Computed values

Crystal	Theory	Nearest-neighbour distance from adsorbate Mo to surface Mo [Å]	d_min(C–Mo), adsorbate C to surface Mo [Å]	d_min(H–Mo), adsorbate H to surface Mo [Å]	r_max(Mo–C), adsorbate-internal bonds [Å]	Length of the longest C-C bond within the adsorbed species [Å]	r_max(Mo–H), adsorbate-internal bonds [Å]
MoHCp2 adsorbed on Mo(110)	rev-vdW-DF2	2.60	2.17	1.89	2.44	1.49	2.12